DFT results

PET-MAD-S 1.6 (machine-learned potential) predicts that monoclinic In<sub>2</sub>GaAsPSb [Cm, monoclinic] (under +2.25% shear between [100] and [010]) has a lowest optical phonon at the zone centre (negative if imaginary) of 54.43 cm⁻¹.

DFT-PBEsol predicts that monoclinic Rb<sub>2</sub>YScSe<sub>4</sub> [P2/m, monoclinic] (+2.4% uniaxial strain parallel to [001]) (remark: without LO-TO splitting) has a top optical phonon of 244 cm-1.

DFT-r2SCAN gives rhombohedral NaGeP [R3m, rhombohedral] a hole mass (harmonic mean over directions) of 0.447 m_e.

revM11 predicts that trigonal In<sub>3</sub>Al<sub>3</sub>Sb<sub>2</sub>As<sub>4</sub> [P3m1, trigonal] (pressure: 1 GPa) has a computed band gap of 5.00 eV.

DFT-PBEsol predicts that tetragonal CsNaS [P4/nmm, tetragonal] has a computed band gap of 2.54 eV.

DFT (LDA) predicts that CsTaO3 [R-3] (remark: doubtful: it relaxed to a cell whose proportions differ from the given one's by over 8%) has a computed smallest direct gap of 4.163 eV.

DFT-r2SCAN predicts that Si7Ge [P-43m] has a volume of 20.4 Å³/atom.

optB86b-vdW predicts that Ni4TeS3 [Pm] has a density of states within about 0.2 eV of the Fermi level of 0.730 states/eV per atom.

MS0 gives cubic NaCaP [F-43m, cubic] a mean electron mass of 0.66 m_e.

r2SCAN+D3(BJ) predicts that tetragonal Hf<sub>3</sub>Te<sub>2</sub> [I4/mmm, tetragonal] (ε<sub>biax</sub> = +1.5% in the (001) plane, all other strains zero) has a mean distance to the nearest neighbour of 2.956 Å, a shortest distance from Te to its first shell of neighbours of 2.947 Å and a longest distance from Te to its first shell of neighbours of 2.991 Å.

r2SCAN+SOC gives triclinic BeZnSi<sub>2</sub>Sb<sub>3</sub>P [P1, triclinic] (remark: doubtful: it includes the strain energy of another functional's geometry) an energy of formation of -0.06 eV/atom.

HSE06+D3 predicts that monoclinic AlSCl [P2<sub>1</sub>/m, monoclinic] (remark: without LO-TO splitting) has a top optical phonon of 601 cm-1.

PET-OMat-S (machine-learned potential) gives tetragonal HfCoGe<sub>2</sub> [P4/nmm, tetragonal] ((110) in-plane biaxial strain of +1.5%) (remark: without LO-TO splitting) a top optical phonon of 289 cm-1.

rev-vdW-DF2 gives orthorhombic ScOCl (scandium oxychloride) [Pmmn, orthorhombic] (remark: without LO-TO splitting) a top optical phonon of 577 cm-1.

DFT-PBEsol predicts that orthorhombic RuIr [Pmma, orthorhombic] has a density of states within about 0.2 eV of the Fermi level of 0.892 states/eV per atom, a mean Fermi velocity of 5.143 10⁵ m/s, a Drude plasma energy (mean over directions) of 8.222 eV and a resistivity times mean free path, ρλ (mean over directions) of 4.915 10⁻¹⁶ Ω m².

DFT-PBEsol gives cubic IrGe<sub>2</sub> [Fm-3m, cubic] a phonon-limited resistivity at 300 K of 20.8 μΩ cm.

AM05 predicts that monoclinic Na<sub>2</sub>LiCe<sub>3</sub>S<sub>6</sub> [C2/m, monoclinic] has a net moment of 0.25 μB/atom.

DFT-PBEsol predicts that rhombohedral Ag<sub>2</sub>InSnSb<sub>2</sub> [R3m, rhombohedral] (-2.25% uniaxial strain parallel to [0001]) has a volume of 24.9 Å³/atom.

DFT-HSE06 gives HfTaVSi6 [P2] an energy of formation of -0.49 eV/atom.

DFT-r2SCAN predicts that Mg2HgZn2Se5 [R3m] (+3% uniaxial strain along [11-20], other dimensions held) has a lowest optical phonon at the zone centre (negative if imaginary) of 22.19 cm⁻¹.

vdW-DF-C09 predicts that Pt3Ni2Cu [P4/mmm] has a computed band gap of 0.00 eV.

DFT (LDA) gives Ag2HgSnS4 [I-42m] a volume of 23.3 Å³/atom.

PBEsol+DMFT gives monoclinic TiSi<sub>3</sub>C<sub>4</sub> [Cm, monoclinic] a largest lasting moment of a d shell in the paramagnet of 0.024 μB and a largest instantaneous moment of a d shell of 1.431 μB.

DFT-HSE06 predicts that Rh4Pt [I4/m] has a density of states within about 0.2 eV of the Fermi level of 0.954 states/eV per atom.